(10$\bar{1}$) Y$_{3}$FeNi surface (C2/m), spin polarisation off; DFT-LDA; vacuum work function: 2.86 eV